DFT results

Compound	Space group	Functional	Result
La4RhBr5	C2/m	r²SCAN+rVV10	dNN(La–Rh) 2.72 Å; dNN(La–Br) 3.07 Å
Co2TiGe	P63/mmc	r2SCAN meta-GGA	distance between nearest cobalt atoms 2.34 Å; dNN(Co–Ge) 2.41 Å; dNN(Co–Ti) 2.57 Å
Ta8Pt	Fmmm	r2SCAN meta-GGA	distance between nearest tantalum atoms 2.80 Å; dNN(Ta–Pt) 2.81 Å
CuAg2	I4/mmm	r2SCAN meta-GGA	distance between nearest copper atoms 2.46 Å; dNN(Cu–Ag) 2.68 Å; distance between nearest silver atoms 2.86 Å
TaPb₂K₃S₆	C2/m, #12	r²SCAN+rVV10	dNN(Ta–S) 2.49 Å; dNN(Pb–S) 2.92 Å; dNN(K–S) 3.06 Å
SnPd₂SrSb	P4/nmm, #129	r2SCAN meta-GGA	dNN(Pd–Sb) 2.64 Å; dNN(Pd–Sn) 2.71 Å; dNN(Sr–Sb) 3.48 Å
Cm₃AsS₂	Immm, #71	r2SCAN meta-GGA	shortest Cm–S bond length 2.86 Å; shortest Cm–As bond length 2.87 Å
AgLaSrTe₃	P2₁/m, #11	r²SCAN+rVV10	dNN(Ag–Te) 2.86 Å; dNN(La–Te) 3.16 Å; dNN(Sr–Te) 3.36 Å
NbTaO₄	P2/c, #13	r2SCAN meta-GGA	dNN(Ta–O) 1.90 Å; dNN(Nb–O) 2.07 Å
Sb₅Se₅S₂	C2/m, #12	r²SCAN+rVV10	dNN(Sb–S) 2.61 Å; dNN(Sb–Se) 2.66 Å
Cu₃Sr	P6₃/mmc, #194	r2SCAN meta-GGA	distance between nearest copper atoms 2.44 Å; dNN(Sr–Cu) 2.98 Å
Cu₂RhSc	I4/mmm, #139	r2SCAN meta-GGA	distance between nearest copper atoms 2.60 Å; dNN(Sc–Rh) 2.60 Å
C₁₀H₈Br₂Cl₂CuN₂	P2₁/c, #14	r²SCAN+rVV10	dNN(H–C) 1.08 Å; dNN(N–C) 1.33 Å; dNN(C–Br) 1.89 Å; dNN(N–Cu) 1.97 Å; dNN(Cu–Cl) 2.27 Å
CuMn₂As₂O₈	P1̄, #2	r²SCAN+U	dNN(As–O) 1.67 Å; dNN(Cu–O) 1.92 Å; dNN(Mn–O) 2.07 Å
CuCa₄P₃	P6₃/mmc, #194	r2SCAN meta-GGA	dNN(Cu–P) 2.51 Å; dNN(Ca–P) 2.69 Å
NbTa₅	Cmmm, #65	r2SCAN meta-GGA	distance between nearest tantalum atoms 2.85 Å; dNN(Ta–Nb) 2.86 Å
MgTl₃Li₃Br₈	R3̄m, #166	r²SCAN+rVV10	dNN(Mg–Br) 2.70 Å; dNN(Li–Br) 2.74 Å; dNN(Tl–Br) 3.27 Å
Ni₄Sc₃Ge₂Si₂	Immm, #71	r2SCAN meta-GGA	dNN(Ni–Si) 2.30 Å; dNN(Ni–Ge) 2.41 Å; dNN(Sc–Ge) 2.76 Å
CrCaNaH₆	F4̄3m, #216	r2SCAN meta-GGA	dNN(Cr–H) 1.70 Å; dNN(Ca–H) 2.56 Å; dNN(Na–H) 2.56 Å
C12H16MoO7P	P-1	r²SCAN+rVV10	dNN(H–C) 1.08 Å; dNN(C–O) 1.17 Å; distance between nearest carbon atoms 1.42 Å; dNN(P–O) 1.60 Å; dNN(Mo–C) 1.94 Å
AuAg₂Pd₃	P2₁/m, #11	r2SCAN meta-GGA	dNN(Pd–Ag) 2.79 Å; dNN(Pd–Au) 2.82 Å
Li₂BH₆N	R3̄, #148	r2SCAN meta-GGA	dNN(N–H) 1.02 Å; dNN(B–H) 1.22 Å; dNN(Li–H) 1.98 Å; dNN(Li–N) 2.03 Å
Sr2TmSbO6	P21/c	r2SCAN meta-GGA	dNN(Sb–O) 1.99 Å; dNN(Tm–O) 2.19 Å; dNN(Sr–O) 2.54 Å
Pu₃NpK₄O₁₂	C2/m, #12	r²SCAN+U	dNN(Np–O) 2.05 Å; dNN(Pu–O) 2.08 Å; dNN(K–O) 2.92 Å